HISS run on monoclinic HfO2 (P21/c), Nb on Hf's site next to interstitial H, net spin 0 μB at charge +2 and 1 μB at charge +1, in a metastable form at charge +1 (remark: the pair isn't bound at some charges; the host also self-traps holes; such values missed their lab check) finished: emission FWHM at 0 K for hole capture in charge state +1 = 0.60 eV
HSE run on 4H-SiC, Ru_Si center, hexagonal Si site, spin moment 0 μB in charge state 0 and 1 μB in charge state -1 (remark: such values missed their lab check) finished: emission FWHM at 0 K for hole capture in charge state -1 = 0.37 eV
HSE run on α-Al2O3, Ta_Al center, total magnetic moment 2 μB for q = 0 and 3 μB for q = -1 (remark: such values missed their lab check) finished: emission FWHM at 0 K for hole capture in charge state -1 = 0.71 eV
HISS run on monoclinic Ga2O3, Ti_Ga–V_O, with the Ga site 6-coordinated by O (⟨d⟩ = 2.00 Å) and the O site 4-coordinated by Ga (⟨d⟩ = 2.01 Å), net spin moment 0 μ_B at q = +3, 1 μ_B at q = +2 (remark: one charge is never the lowest (negative U); the pair isn't bound at some charges; such values missed their lab check) finished: FWHM at 0 K of the luminescence from electron capture by a centre of charge +3 = 0.64 eV
DD-r2SCAN run on HfZrO4 (Pc), Ga_Hf–V_O, 2Hf+1Zr-coordinated O site (mean 2.11 Å), net spin polarization 0 μB in the +1 charge state and 1 μB in the 0 charge state, +1 state taken in its metastable configuration (remark: one charge is never the lowest (negative U); such values missed their lab check) finished: FWHM at 0 K of the luminescence from electron capture by a centre of charge +1 = 0.46 eV
DD-r2SCAN run on InGaZnO4 (P2/m), W_In–O_i, with an ordered cation distribution, In sublattice site surrounded by 6 O at 2.19 Å on average, net spin moment 0 μB when the charge is +1 and 1 μB when it is 0, in a metastable geometry when it is +1 (remark: such values missed their lab check) finished: emission FWHM at 0 K for hole capture in charge state 0 = 0.48 eV
HSE run on zinc-blende SiGe (F-43m), Ga_Si–H_i, ordered alloy, total magnetic moment 1 μB for q = -1 and 0 μB for q = -2, metastable configuration for q = -1 (remark: one charge is never the lowest (negative U); the pair isn't bound at some charges; depends on the cell's size; such values missed their lab check) finished: FWHM at 0 K of the luminescence from electron capture by a centre of charge -1 = 0.12 eV, emission FWHM at 0 K for hole capture in charge state -2 = 0.09 eV
HSE run on baddeleyite (ZrO2), N_i center, total magnetic moment 0 μB for q = -1 and 1 μB for q = -2 (remark: a lower electronic state was found; one charge is never the lowest (negative U); one vibration describes it poorly; the host also self-traps holes; such values missed their lab check) finished: emission FWHM at 0 K for hole capture in charge state -2 = 0.49 eV
r²SCAN run on diamond cubic Si, Au_Si–Li_i, total magnetic moment 3 μB for q = +1 and 2 μB for q = 0 (remark: the spin is unsure; a lower electronic state was found; such values missed their lab check) finished: FWHM at 0 K of the luminescence from electron capture by a centre of charge +1 = 0.10 eV
HSE run on beta-Si3N4 (P63/m), V_Si–H_i, M_tot = 0 μ_B at q = +1, M_tot = 1 μ_B at q = 0, metastable state at q = 0 (remark: the same atoms are lower as another defect; such values missed their lab check) finished: FWHM at 0 K of the luminescence from electron capture by a centre of charge +1 = 0.62 eV
r²SCAN run on wurtzite GaN (P63mc), P_N–F_i, M_tot = 1 μ_B at q = +2, M_tot = 0 μ_B at q = +1, metastable state at q = +1 (remark: it has rearranged away from the named sites; one charge is never the lowest (negative U); such values missed their lab check) finished: FWHM at 0 K of the luminescence from electron capture by a centre of charge +2 = 0.33 eV
HISS run on hexagonal La2O3 (P-3m1), vanadium (V, which isn't a vacancy) on La's site, net spin 2 μB at charge 0 and 3 μB at charge -1 (remark: one vibration describes it poorly; the host also self-traps holes; such values missed their lab check) finished: emission FWHM at 0 K for hole capture in charge state -1 = 0.42 eV